Computed values

Lu₂Ru₂O₇ in Fd3̄m, No. 227 by PBEsol => electronic DOS in a window of about ±0.4 eV centered on the Fermi energy 0.699 states/eV per atom, spin polarization P close to the Fermi level -12.68 %, largest single-site spin moment (m_max) 0.245 μ_B
Zr₄N₃ in I4/mmm, No. 139 by r2SCAN => electronic DOS in a window of about ±0.4 eV centered on the Fermi energy 0.467 states/eV per atom
SnTe₃ in P4/mmm, No. 123 by HSE06 => electronic DOS in a window of about ±0.4 eV centered on the Fermi energy 0.403 states/eV per atom
La₂Rh₄ZnGe₃ in C222, No. 21, arsenic at the germanium position (4-fold site), 1 in 9 by r2SCAN+SOC => electronic DOS in a window of about ±0.4 eV centered on the Fermi energy 0.549 states/eV per atom